Crystal; System; Theory; Remark; Ground-state IAO charge of Si [e]
SiO2 on the polar faces of 4H-SiC; "Si atom (bonded to 3 C at 1.87 to 1.90 Å and 1 S at 2.27 Å; bonded to the added S; 0.8 Å into the 4H-SiC from the interface at the Si face (0001) of 4H-SiC) at a Si dangling bond (backed by three C) with added SH (charge 0; 0.8 Å into the amorphous SiO2 from the interface at the Si face (0001) of 4H-SiC) in a stack"; HSE06 hybrid DFT; one small model of the interface; 0.98
Si0.5Ge0.5 biaxially strained to match the underlying Si(001) substrate; "Si atom (bonded to 2 Si at 2.37 to 2.50 Å and 1 Ge at 2.42 Å; 2.0 Å from the defect's centre; 2.1 Å into the Si0.5Ge0.5 from the interface) at a Ge vacancy (charge -1; spin moment 1 μB; 3.5 Å into the Si0.5Ge0.5 from the interface) in a stack"; HSE06 hybrid DFT; one small model of the interface; 0.04
HfO2/SiO2 on Si0.75Ge0.25(001) strained to Si; "Si atom (bonded to 2 Si at 2.35 to 2.37 Å, 1 Ge at 2.39 Å and 1 Sb at 2.56 Å; bonded to the added Sb; 1.8 Å into the Si0.75Ge0.25 from the Si0.75Ge0.25/SiO2 interface at the channel's upper face) at a Si dangling bond (backed by one Ge, one O and one Si) with Sb in place of the Si (charge 0; 0.3 Å into the Si0.75Ge0.25 from the Si0.75Ge0.25/SiO2 interface at the channel's upper face) in a stack"; HSE06 hybrid DFT; "one small model of the interface; the alloy is an ordered stand-in"; -0.13